Compound, Symmetry, Case, Theory, Remark, Result
RuAl, Pm-3m, "(2 2 -1) surface, unreconstructed, vicinal to (110), second lowest-energy edge termination in PBEsol at midway chemical potentials, whose least coordinated atom is Ru with 7 neighbours, with 0.5 fewer Al atoms per period than the crystal and its terraces would have", RPBE on rescaled PBEsol geometries, not checked against measurements, surface formation energy (chemical potentials midway between the pure elements' limits) 2.80 J m-2
a free-standing (110) film of 8 cation layers cut from polar orthorhombic (Pca21) Hf0.5Zr0.5O2, -, "polar axis c, Hf and Zr in alternate planes, bare", LDA on r²SCAN+rVV10 geometries, not checked against measurements, surface formation energy (mean of both faces) 1.78 J m-2; E − E(bulk monoclinic P21/c) 556.3 meV per cation; E(parent bulk) − E(monoclinic P21/c bulk) 43.9 meV per cation; abs. face-to-face vacuum-level offset 0.01 eV